| Crystal | Space group | System | Theory | Remark | Result | lab value |
|---|---|---|---|---|---|---|
| La4Ti3O12 | No. 148 | (0001) plane strained biaxially by -2.25% | PBEsol | - | lattice strain perpendicular to the (0001) planes 1.960 % | - |
| Bi3SbTe6 | - | 2D slab, under an in-plane biaxial strain of +1.6% | PBEsol | - | E_strain 3.577 meV per atom; average in-plane stress (tensile positive) 1.082 N/m | - |
| Y2Mn2S7 | Fd-3m | spins ferromagnetic | PBE+U | - | max. atomic spin moment ms 3.745 μB | - |
| Bi2FeAlO6 | No. 148 | (0001) plane strained biaxially by -1% | LDA+U | - | volume 11 Å³/atom | - |
| Sn5ZnO6 | No. 25 | +1% [010] uniaxial strain | PBE+D3(BJ) | - | volume 17 Å³/atom | - |
| DyPtBi | F-43m | - | PBE | not the ground state | near-Fermi-level density of states (DOS, window half-width ≈ 0.2 eV) 2.684 states/eV per atom; mean Fermi speed 0.582 10⁵ m/s; spin polarization near the Fermi level -91.46 %; max. atomic spin moment ms 4.662 μB | - |
| NaCuO | No. 139 | (001)-plane biaxial strain: -3.6%, cell clamped out of plane | RPBE | - | calculated E_gap 1.3 eV | - |
| titanium aluminide | No. 187 | (0001) plane strained biaxially by +3% | r²SCAN | - | volume 17 Å³/atom | - |
| Ga3AlN4 | No. 215 | under uniaxial strain of +1% in the [111] direction, other dimensions fixed | PBEsol | - | calculated E_gap 2.2 eV | Al0.25Ga0.75N (alloy, amorphous): optical gap 4.1 eV (film, from transmission cutoff near 300 nm, UV-visible transmission) |
| SnSi7 | No. 121 | - | HSE06@PBE | - | calculated smallest valence-to-conduction band gap at the same k-point 1.149 eV | - |
| In2PCl | R-3m | - | PET-OMAD-S (machine-learned potential) | - | single-crystal elastic constant C44 4.62 GPa | - |
| BaW6O18 | P6mm | +3% biaxial strain in the (0001) plane, other dimensions held | PBEsol | - | average nearest-neighbor distance ⟨dNN⟩ 1.966 Å; min. O–1NN distance 1.889 Å; longest O bond length in the first coordination shell 1.975 Å | - |
| HfMo2N3 | C2/m | C2/m order with 33% unlike pairs | PBE | - | near-Fermi-level density of states (DOS, window half-width ≈ 0.4 eV) 0.343 states/eV per atom | - |
| SrBaZr2O6 | No. 38 | - | PBE | - | electron effective mass 0.54 m₀ | - |
| SiSn | No. 51 | - | PBE | doubtful | near-Fermi-level density of states (DOS, window half-width ≈ 0.2 eV) 0.065 states/eV per atom | - |
| Zn2SeTe | No. 156 | +4.5% [1-100]/[0001] shear strain | HSE06@PBE | - | calculated smallest valence-to-conduction band gap at the same k-point 1.337 eV | unstrained ZnSe0.5Te0.5 (alloy, F-43m): band gap 2.12 eV |